First-principles data

Task: estimate the BEEF-vdW on rescaled rev-vdW-DF2 geometries result for a single In-for-Ta substitution 1.2 Å under the terminating Si plane of TaSi2(10-12) (optimized geometry has In off its nominal site) (remark: the same calculation in rev-vdW-DF2 missed its lab check on pure metals).
Answer: substitution energy of In for Ta (In referenced to gas-phase InH3 minus 3/2 H2, Ta to solid Ta) -0.56 eV and seg. energy (ref. like site at depth 4.2 Å, negative favors this site) -3.18 eV

Q: What does BEEF-vdW on rescaled rev-vdW-DF2 geometries give for a single F_Si defect 0.5 Å beneath the Si-terminated t-MoSi2(112) surface (optimized geometry has F off its nominal site) (remark: the same calculation in rev-vdW-DF2 missed its lab check on pure metals; metastable, as a structure with a displaced host atom lies lower)?
A: The substitution energy of F for Si (F referenced to gas-phase HF minus ½ H2, Si to solid Si) is -0.15 eV and the seg. energy (ref. like site at depth 4.4 Å, negative favors this site) is -3.70 eV.

Task: estimate the RPBE on rescaled rev-vdW-DF2 geometries result for Sb in place of one Cu atom 1.2 Å below the Cu(110) surface (Sb relaxes off the site) (remark: the same calculation in rev-vdW-DF2 missed its lab check on pure metals).
Answer: substitution energy of Sb for Cu (Sb referenced to gas-phase SbH3 minus 3/2 H2, Cu to solid Cu) -1.35 eV and seg. energy (ref. like site at depth 3.7 Å, negative favors this site) -0.96 eV

Task: estimate the rev-vdW-DF2 result for the Ru(0001) slab with a single Ge-for-Ru substitution at 4.2 Å depth (remark: this method missed its lab check on pure metals).
Answer: Ge_Ru defect formation energy with chemical potentials from solid Ge and solid Ru 0.31 eV